DFT-r2SCAN gives TaN (space group P-6m2, No. 187) (structure type WC, compressive load ∥ [2-1-10], other σij = 0) a separation of the tantalum–nitrogen neighbours most extended by the load at 0% applied compressive strain of 2.226 angstrom, a separation of the tantalum–nitrogen neighbours most extended by the load at 0.8% applied compressive strain of 2.229 angstrom, a separation of the tantalum–nitrogen neighbours most extended by the load at 2% applied compressive strain of 2.233 angstrom, a separation of the tantalum–nitrogen neighbours most extended by the load at 4% applied compressive strain of 2.240 angstrom, a separation of the tantalum–nitrogen neighbours most extended by the load at 6% applied compressive strain of 2.246 angstrom and a separation of the tantalum–nitrogen neighbours most extended by the load at 8% applied compressive strain of 2.252 angstrom.